DFT results

[rev-vdW-DF2] solid Mo(C5H15N2Si)(NtBu)2Br (C5H15N2Si has SMILES CN(C)[N-][Si](C)(C)C), molecular crystal, P21/c, Z = 4 per primitive cell, hypothetical packing taken from the W analogue, ordered model of a disordered structure: mean Mo-Br bond length = 2.532 Å, mean Mo-N bond length = 1.937 Å, shortest intermolecular C-H contact = 2.74 Å, shortest intermolecular H-H contact = 2.24 Å, shortest intermolecular Br-H contact = 2.95 Å, shortest intermolecular Mo-C contact = 4.38 Å